Calculated properties

Calculations on tantalum on the zirconium site complexed with magnesium on the zirconium site (Ta$_{Zr}$–Mg$_{Zr}$) in monoclinic ZrO$_2$ (charge -2, spin 1/2, about C1 symmetry, nucleus: Zr with 7 O at 2.07 to 2.26 Å, 3.47 Å from the atom with the most spin) with r2SCAN on HSE06 geometries (remark: hardly checked against measurements for such a metal; the isotropic part lacks core polarization; in a test radical the isotropic part was over 25% off the all-electron value) yield a ⁹¹Zr dipolar hyperfine term T (A∥ = a$_{iso}$ + 2T) of -0.89 MHz.